Relaxed structures from a DFT study of interstitial N at the perfect screw dislocation in Ge (Fd-3m)

They can include metastable forms and reference structures, such as a clean host or a free molecule. Learned potentials proposed many of the starting structures, and made any amorphous part.

The defect in the dipole's cell (Ge576N, net moment 1 μB), relaxed in r2SCAN:
577
Lattice="21.2816 -19.7002 2.0054 20.7081 19.7002 -2.014 0 0 16.0607" pbc="T T T"
Ge 30.176 10.261 -1.025
Ge 27.843 9.484 -0.782
Ge 13.872 9.357 -0.715
Ge 25.532 6.186 -0.554
Ge 13.87 6.899 -0.649
Ge 16.188 10.204 -0.576
Ge 23.177 10.287 -0.564
Ge 25.486 13.593 -0.614
Ge 18.562 6.137 -0.476
Ge 20.876 6.982 -0.468
Ge 20.86 9.442 -0.517
Ge 16.183 12.665 -0.547
Ge 23.166 12.749 -0.517
Ge 18.497 13.508 -0.473
Ge 25.599 3.726 -0.38
Ge 23.273 2.888 -0.3
Ge 18.601 3.68 -0.326
Ge 18.47 15.967 -0.343
Ge 20.776 16.822 -0.321
Ge 20.711 19.277 -0.071
Ge 16.456 0.38 -0.021
Ge 23.306 0.43 -0.041
Ge 40.8 0.403 -0.011
Ge 14.196 -0.472 0.055
Ge 27.869 -0.494 0.11
Ge 5.835 0.47 0.078
Ge 35.947 3.621 0.315
Ge 25.729 -3.71 0.439
Ge 14.119 -2.935 0.373
Ge 33.576 2.751 0.396
Ge 5.712 2.918 0.367
Ge 28.044 -2.907 0.615
Ge 30.117 0.298 0.561
Ge 8.047 3.665 0.629
Ge 11.828 -6.29 0.736
Ge 11.838 -3.871 0.663
Ge 8.046 6.143 0.735
Ge 31.351 6.954 0.838
Ge 30.455 -6.982 0.889
Ge 31.349 9.421 0.928
Ge 30.46 -9.449 0.964
Ge 10.359 9.411 1.022
Ge 9.473 -6.979 1.073
Ge 10.361 6.945 1.099
Ge 32.769 -6.178 1.242
Ge 28.992 6.276 1.206
Ge 12.697 10.184 1.247
Ge 32.763 -3.698 1.347
Ge 26.676 10.293 1.277
Ge 26.673 12.762 1.339
Ge 7.063 -2.773 1.431
Ge 12.76 2.797 1.411
Ge 15.056 6.104 1.408
Ge 17.364 9.4 1.449
Ge 24.352 9.47 1.425
Ge 15.008 13.481 1.448
Ge 28.79 3.875 1.5
Ge 22.047 6.165 1.55
Ge 17.376 6.94 1.503
Ge 24.362 7.009 1.465
Ge 19.68 10.243 1.489
Ge 19.666 12.702 1.529
Ge 21.979 13.547 1.515
Ge 4.748 -3.639 1.554
Ge 35.092 -2.939 1.582
Ge 15.08 3.643 1.562
Ge 10.758 -0.565 1.673
Ge 19.778 2.855 1.716
Ge 26.577 2.899 1.73
Ge 22.089 3.704 1.694
Ge 21.945 16.005 1.655
Ge 34.961 -0.489 1.862
Ge 17.548 -0.455 2.048
Ge 24.373 -0.419 2.037
Ge 2.285 0.438 1.976
Ge 12.976 0.369 1.969
Ge 19.85 0.4 2.001
Ge 26.631 0.424 1.983
Ge 37.279 0.375 1.963
Ge 6.974 -0.339 2.108
Ge 20.022 -16.842 2.252
Ge 22.331 -15.988 2.283
Ge 22.228 -3.712 2.323
Ge 17.597 -2.912 2.285
Ge 37.177 2.828 2.278
Ge 22.313 -13.531 2.423
Ge 19.947 -7.009 2.442
Ge 15.288 -3.756 2.383
Ge 24.533 -2.867 2.376
Ge 4.538 3.736 2.379
Ge 15.315 -13.611 2.535
Ge 17.642 -12.774 2.455
Ge 24.629 -12.694 2.507
Ge 17.637 -10.311 2.516
Ge 24.626 -10.235 2.547
Ge 19.956 -9.47 2.479
Ge 15.298 -6.214 2.518
Ge 22.261 -6.17 2.458
Ge 26.947 -6.94 2.638
Ge 10.626 -2.891 2.609
Ge 32.484 3.626 2.603
Ge 12.978 -9.501 2.717
Ge 26.945 -9.395 2.695
Ge 12.984 -7.049 2.731
Ge 29.301 -3.687 2.738
Ge 29.289 -6.153 2.843
Ge 9.204 3.005 2.764
Ge 32.527 6.097 2.774
Ge 9.104 0.595 3.045
Ge 30.169 10.262 2.998
Ge 30.055 0.541 3.111
Ge 33.979 -7.063 3.244
Ge 8.297 -6.126 3.152
Ge 11.553 6.108 3.179
Ge 8.314 -3.652 3.275
Ge 30.163 2.975 3.265
Ge 11.559 3.638 3.322
Ge 27.837 7.02 3.284
Ge 13.866 9.392 3.308
Ge 27.837 9.482 3.267
Ge 31.612 -2.907 3.385
Ge 13.878 6.926 3.375
Ge 16.191 10.211 3.44
Ge 23.172 10.278 3.448
Ge 25.48 13.582 3.387
Ge 18.551 6.128 3.537
Ge 25.513 6.197 3.48
Ge 20.867 6.974 3.545
Ge 20.855 9.435 3.495
Ge 16.178 12.671 3.468
Ge 23.162 12.739 3.494
Ge 18.492 13.516 3.544
Ge 36.273 -3.759 3.585
Ge 3.541 -2.836 3.622
Ge 16.274 2.816 3.63
Ge 38.58 -2.91 3.684
Ge 18.587 3.668 3.685
Ge 25.454 3.742 3.7
Ge 18.464 15.978 3.675
Ge 20.77 16.827 3.698
Ge 23.18 2.881 3.766
Ge 38.524 -0.45 3.913
Ge 3.376 -0.392 3.973
Ge 20.998 -0.432 4.046
Ge 27.919 -0.381 3.964
Ge 16.316 0.369 4
Ge 23.277 0.425 4.027
Ge 33.951 0.36 4.003
Ge 40.826 0.401 3.97
Ge 20.687 19.282 3.971
Ge 13.996 -0.49 4.104
Ge 5.635 0.458 4.058
Ge 23.513 -16.81 4.26
Ge 18.807 -16.032 4.274
Ge 18.758 -3.739 4.312
Ge 21.062 -2.887 4.297
Ge 18.819 -13.573 4.44
Ge 21.138 -12.729 4.439
Ge 18.782 -6.197 4.442
Ge 14.114 -2.939 4.388
Ge 31.758 -0.601 4.387
Ge 5.71 2.92 4.382
Ge 36.043 3.641 4.381
Ge 25.804 -13.509 4.517
Ge 21.13 -10.268 4.489
Ge 16.469 -9.496 4.54
Ge 23.451 -9.429 4.538
Ge 16.468 -7.036 4.513
Ge 23.443 -6.968 4.493
Ge 25.731 -3.665 4.451
Ge 33.723 2.794 4.504
Ge 14.149 -12.797 4.597
Ge 25.762 -6.129 4.598
Ge 11.78 -3.687 4.639
Ge 28.047 -2.814 4.586
Ge 28.126 -12.697 4.698
Ge 14.153 -10.339 4.674
Ge 28.127 -10.241 4.718
Ge 11.779 -6.167 4.738
Ge 7.991 3.854 4.685
Ge 8.001 6.273 4.767
Ge 30.466 -7.006 4.914
Ge 31.347 6.946 4.855
Ge 31.35 9.415 4.941
Ge 30.457 -9.463 4.98
Ge 10.366 9.416 5.04
Ge 9.464 -6.969 5.097
Ge 10.358 6.957 5.109
Ge 32.821 -6.314 5.242
Ge 29.034 6.143 5.236
Ge 32.828 -3.896 5.322
Ge 12.695 10.2 5.294
Ge 26.653 10.323 5.292
Ge 7.072 -2.814 5.411
Ge 29.018 3.658 5.368
Ge 15.058 6.086 5.424
Ge 24.339 9.477 5.446
Ge 26.654 12.779 5.358
Ge 12.776 2.759 5.462
Ge 17.377 6.933 5.523
Ge 24.345 7.019 5.489
Ge 17.365 9.396 5.464
Ge 19.684 10.24 5.504
Ge 19.67 12.703 5.54
Ge 15.014 13.478 5.474
Ge 21.987 13.55 5.527
Ge 4.752 -3.658 5.554
Ge 35.105 -2.947 5.598
Ge 15.097 3.62 5.587
Ge 22.032 6.171 5.569
Ge 9.074 0.548 5.686
Ge 19.737 2.855 5.747
Ge 26.69 2.911 5.668
Ge 22.03 3.713 5.741
Ge 21.955 16.012 5.666
Ge 35.188 -0.482 5.909
Ge 17.537 -0.46 6.017
Ge 6.855 -0.387 5.973
Ge 24.488 -0.402 6.048
Ge 2.28 0.437 6.041
Ge 19.818 0.399 5.995
Ge 37.443 0.373 5.988
Ge 26.796 0.461 5.967
Ge 12.864 0.325 6.134
Ge 20.017 -16.844 6.241
Ge 22.33 -15.997 6.281
Ge 22.24 -3.698 6.34
Ge 17.585 -2.914 6.293
Ge 37.277 2.82 6.307
Ge 22.319 -13.538 6.433
Ge 15.28 -3.762 6.403
Ge 24.551 -2.849 6.4
Ge 4.531 3.737 6.387
Ge 17.648 -12.759 6.474
Ge 24.636 -12.698 6.52
Ge 17.643 -10.299 6.533
Ge 19.961 -9.459 6.497
Ge 19.953 -7 6.46
Ge 15.297 -6.22 6.525
Ge 22.269 -6.158 6.476
Ge 15.329 -13.599 6.567
Ge 24.627 -10.24 6.56
Ge 26.946 -6.964 6.643
Ge 9.204 2.869 6.63
Ge 32.504 3.63 6.647
Ge 12.972 -9.499 6.702
Ge 26.954 -9.429 6.701
Ge 12.975 -7.037 6.694
Ge 29.269 -3.681 6.713
Ge 29.271 -6.15 6.843
Ge 10.629 -3.018 6.772
Ge 32.524 6.108 6.795
Ge 31.741 -0.645 6.985
Ge 30.17 10.259 7.007
Ge 10.731 -0.61 7.06
Ge 8.276 -6.122 7.175
Ge 11.532 6.101 7.187
Ge 27.831 7.041 7.237
Ge 27.835 9.491 7.245
Ge 33.976 -7.044 7.314
Ge 8.276 -3.653 7.321
Ge 31.625 -3.053 7.255
Ge 30.204 2.85 7.348
Ge 11.516 3.629 7.305
Ge 13.874 9.353 7.317
Ge 13.872 6.896 7.383
Ge 25.481 13.603 7.412
Ge 25.523 6.199 7.483
Ge 20.858 9.443 7.518
Ge 16.19 10.202 7.455
Ge 23.175 10.289 7.472
Ge 16.186 12.663 7.485
Ge 23.164 12.752 7.515
Ge 36.276 -3.764 7.6
Ge 3.56 -2.836 7.625
Ge 18.562 6.137 7.561
Ge 20.876 6.982 7.573
Ge 18.499 13.506 7.559
Ge 38.579 -2.913 7.713
Ge 16.294 2.825 7.672
Ge 18.601 3.68 7.731
Ge 25.533 3.743 7.668
Ge 18.472 15.965 7.689
Ge 20.778 16.822 7.71
Ge 23.23 2.892 7.752
Ge 33.871 0.311 7.869
Ge 38.529 -0.459 7.987
Ge 3.513 -0.388 7.994
Ge 20.979 -0.424 8.038
Ge 16.458 0.379 8.016
Ge 23.276 0.434 7.999
Ge 40.81 0.403 8.018
Ge 20.713 19.277 7.962
Ge 14.197 -0.473 8.089
Ge 27.849 -0.399 8.075
Ge 5.832 0.472 8.106
Ge 23.502 -16.805 8.278
Ge 18.869 -16.021 8.294
Ge 18.756 -3.728 8.323
Ge 21.061 -2.879 8.308
Ge 30.074 0.533 8.321
Ge 21.15 -12.722 8.449
Ge 14.118 -2.936 8.405
Ge 5.707 2.92 8.393
Ge 36.095 3.631 8.373
Ge 18.837 -13.565 8.451
Ge 25.806 -13.506 8.54
Ge 21.14 -10.264 8.501
Ge 16.464 -7.029 8.53
Ge 23.448 -6.966 8.507
Ge 18.779 -6.187 8.456
Ge 25.748 -3.673 8.464
Ge 33.795 2.758 8.465
Ge 14.146 -12.774 8.616
Ge 16.47 -9.489 8.557
Ge 23.457 -9.425 8.551
Ge 25.769 -6.135 8.607
Ge 28.067 -2.83 8.619
Ge 14.142 -10.305 8.687
Ge 11.837 -3.872 8.693
Ge 8.043 3.665 8.657
Ge 28.12 -12.673 8.764
Ge 28.124 -10.221 8.763
Ge 11.826 -6.291 8.766
Ge 8.045 6.143 8.765
Ge 30.462 -6.985 8.919
Ge 31.357 6.982 8.871
Ge 30.462 -9.451 8.994
Ge 31.361 9.443 8.959
Ge 9.471 -6.981 9.101
Ge 10.361 6.943 9.129
Ge 10.36 9.409 9.052
Ge 28.987 3.868 9.246
Ge 29.007 6.29 9.217
Ge 32.778 -6.187 9.274
Ge 12.697 10.181 9.278
Ge 26.672 10.315 9.299
Ge 32.777 -3.71 9.38
Ge 12.757 2.797 9.445
Ge 15.056 6.104 9.442
Ge 26.67 12.777 9.364
Ge 7.061 -2.769 9.458
Ge 17.376 6.941 9.538
Ge 24.371 7.012 9.508
Ge 17.363 9.4 9.482
Ge 24.355 9.474 9.46
Ge 19.679 10.244 9.524
Ge 15.01 13.476 9.481
Ge 21.979 13.549 9.548
Ge 4.744 -3.631 9.582
Ge 35.107 -2.949 9.615
Ge 15.075 3.644 9.6
Ge 22.058 6.167 9.59
Ge 19.666 12.703 9.562
Ge 10.757 -0.564 9.701
Ge 26.729 2.932 9.67
Ge 21.945 16.006 9.688
Ge 19.804 2.86 9.775
Ge 22.126 3.709 9.772
Ge 34.993 -0.501 9.9
Ge 2.287 0.438 10.007
Ge 12.975 0.37 10.001
Ge 19.861 0.405 10.047
Ge 37.307 0.372 9.999
Ge 26.647 0.465 9.99
Ge 17.556 -0.449 10.086
Ge 24.39 -0.395 10.061
Ge 6.971 -0.336 10.137
Ge 20.04 -16.841 10.273
Ge 22.343 -15.985 10.307
Ge 22.241 -3.698 10.35
Ge 17.602 -2.907 10.318
Ge 37.274 2.826 10.331
Ge 15.293 -3.75 10.415
Ge 24.547 -2.845 10.401
Ge 4.537 3.737 10.41
Ge 22.317 -13.528 10.451
Ge 17.661 -12.76 10.485
Ge 24.632 -12.689 10.535
Ge 17.649 -10.299 10.545
Ge 19.966 -9.458 10.508
Ge 19.956 -6.999 10.47
Ge 15.303 -6.206 10.548
Ge 22.27 -6.156 10.487
Ge 15.343 -13.601 10.566
Ge 24.631 -10.229 10.576
Ge 10.626 -2.887 10.638
Ge 32.617 3.655 10.566
Ge 12.987 -9.487 10.746
Ge 26.948 -9.388 10.723
Ge 26.954 -6.93 10.664
Ge 29.31 -3.666 10.748
Ge 12.99 -7.037 10.76
Ge 9.198 3.005 10.794
Ge 32.564 6.127 10.788
Ge 29.292 -6.139 10.861
Ge 30.105 0.601 10.956
Ge 30.18 10.293 11.021
Ge 9.102 0.596 11.074
Ge 30.285 3.021 11.074
Ge 8.297 -6.117 11.178
Ge 11.551 6.109 11.21
Ge 33.981 -7.068 11.277
Ge 8.314 -3.645 11.302
Ge 27.849 7.071 11.274
Ge 13.864 9.392 11.341
Ge 27.846 9.519 11.277
Ge 31.619 -2.897 11.4
Ge 11.552 3.639 11.353
Ge 13.875 6.927 11.406
Ge 25.482 13.582 11.419
Ge 25.556 6.198 11.51
Ge 20.857 9.436 11.528
Ge 16.189 10.211 11.473
Ge 23.174 10.28 11.481
Ge 16.177 12.67 11.502
Ge 23.164 12.74 11.526
Ge 36.277 -3.765 11.62
Ge 18.555 6.13 11.57
Ge 20.872 6.976 11.58
Ge 18.492 13.515 11.577
Ge 38.583 -2.915 11.719
Ge 3.541 -2.835 11.654
Ge 16.277 2.819 11.664
Ge 18.592 3.671 11.724
Ge 18.464 15.976 11.71
Ge 20.77 16.826 11.732
Ge 23.348 2.906 11.806
Ge 25.7 3.744 11.759
Ge 27.989 -0.337 11.938
Ge 38.532 -0.456 11.953
Ge 3.375 -0.391 12.006
Ge 16.319 0.374 12.034
Ge 33.966 0.363 12.022
Ge 40.831 0.4 12.007
Ge 20.687 19.28 12.008
Ge 13.998 -0.485 12.135
Ge 21.041 -0.411 12.084
Ge 23.335 0.447 12.072
Ge 5.634 0.459 12.09
Ge 23.513 -16.809 12.292
Ge 18.872 -16.026 12.315
Ge 18.776 -3.723 12.342
Ge 21.085 -2.869 12.328
Ge 31.745 -0.565 12.328
Ge 14.118 -2.932 12.418
Ge 5.707 2.921 12.415
Ge 36.098 3.658 12.39
Ge 18.835 -13.566 12.471
Ge 25.803 -13.507 12.547
Ge 21.15 -12.72 12.47
Ge 21.14 -10.259 12.518
Ge 16.481 -7.019 12.542
Ge 23.454 -6.956 12.521
Ge 18.796 -6.182 12.471
Ge 25.75 -3.643 12.474
Ge 33.799 2.809 12.482
Ge 14.179 -12.77 12.622
Ge 16.486 -9.478 12.568
Ge 23.459 -9.419 12.568
Ge 25.774 -6.113 12.625
Ge 28.068 -2.783 12.596
Ge 28.126 -12.695 12.727
Ge 14.172 -10.315 12.701
Ge 28.126 -10.239 12.746
Ge 11.783 -3.676 12.668
Ge 7.988 3.855 12.716
Ge 11.785 -6.152 12.766
Ge 7.999 6.274 12.797
Ge 30.462 -6.999 12.938
Ge 31.394 7.025 12.864
Ge 30.456 -9.459 13.006
Ge 31.377 9.474 12.96
Ge 9.469 -6.947 13.123
Ge 10.355 6.961 13.138
Ge 10.362 9.421 13.068
Ge 29.351 3.837 13.189
Ge 29.073 6.273 13.218
Ge 32.817 -6.308 13.267
Ge 32.823 -3.889 13.343
Ge 12.691 10.206 13.323
Ge 26.662 10.319 13.321
Ge 7.073 -2.814 13.442
Ge 26.659 12.775 13.39
Ge 12.77 2.759 13.489
Ge 15.055 6.088 13.453
Ge 24.362 7.013 13.51
Ge 17.364 9.397 13.494
Ge 24.348 9.473 13.473
Ge 19.683 10.242 13.534
Ge 15.008 13.482 13.505
Ge 4.753 -3.658 13.586
Ge 35.1 -2.946 13.627
Ge 15.088 3.621 13.613
Ge 22.048 6.171 13.596
Ge 17.375 6.935 13.551
Ge 19.671 12.703 13.572
Ge 21.988 13.55 13.559
Ge 9.073 0.548 13.716
Ge 22.091 3.712 13.745
Ge 21.957 16.011 13.698
Ge 19.779 2.86 13.763
Ge 27.029 2.919 13.801
Ge 35.176 -0.481 13.94
Ge 17.55 -0.451 14.045
Ge 6.855 -0.387 14.003
Ge 19.836 0.406 14.023
Ge 37.431 0.376 14.017
Ge 26.94 0.459 14.025
Ge 24.58 -0.371 14.084
Ge 2.281 0.435 14.077
Ge 12.86 0.326 14.164
Ge 20.034 -16.846 14.294
Ge 22.342 -15.998 14.325
Ge 17.597 -2.904 14.321
Ge 15.291 -3.748 14.431
Ge 22.263 -3.681 14.37
Ge 24.581 -2.83 14.431
Ge 37.248 2.822 14.352
N 30.642 3.225 14.418
Ge 4.533 3.736 14.424
Ge 22.321 -13.538 14.466
Ge 17.664 -12.747 14.504
Ge 19.971 -9.449 14.527
Ge 19.964 -6.988 14.49
Ge 22.282 -6.145 14.505
Ge 32.463 3.686 14.488
Ge 15.349 -13.583 14.591
Ge 24.637 -12.698 14.551
Ge 17.653 -10.287 14.563
Ge 24.627 -10.241 14.59
Ge 15.311 -6.203 14.553
Ge 12.997 -9.462 14.725
Ge 26.954 -9.43 14.73
Ge 12.989 -7.01 14.721
Ge 26.944 -6.965 14.672
Ge 29.26 -3.681 14.74
Ge 9.203 2.871 14.66
Ge 10.629 -3.017 14.803
Ge 32.543 6.149 14.8
Ge 29.268 -6.15 14.868
Ge 31.709 -0.639 14.989
Ge 10.729 -0.609 15.092
Ge 8.278 -6.12 15.207
Ge 11.531 6.104 15.216
Ge 33.969 -7.036 15.342
Ge 31.615 -3.048 15.27
Ge 11.514 3.631 15.334
Ge 27.84 7.031 15.266
Ge 8.276 -3.652 15.353
Ge 36.268 -3.76 15.632
Ge 38.572 -2.91 15.744
Ge 3.563 -2.84 15.659
Ge 16.294 2.825 15.687
Ge 29.638 2.501 15.786
Ge 33.827 0.311 15.882
Ge 38.516 -0.456 16.018
Ge 3.516 -0.392 16.027
Ge 20.999 -0.421 16.062
Ge 23.505 -16.808 16.321
Ge 18.851 -16.025 16.338
Ge 21.07 -2.876 16.336
Ge 18.763 -3.723 16.352
Ge 18.831 -13.569 16.485
Ge 21.145 -12.728 16.482
Ge 21.133 -10.272 16.533
Ge 23.437 -6.982 16.538
Ge 18.785 -6.182 16.486
Ge 25.805 -13.507 16.572
Ge 14.161 -12.75 16.638
Ge 16.477 -9.479 16.586
Ge 23.449 -9.437 16.582
Ge 16.47 -7.021 16.559
Ge 25.755 -6.162 16.64
Ge 14.15 -10.286 16.713
Ge 28.12 -12.673 16.796
Ge 28.122 -10.221 16.794
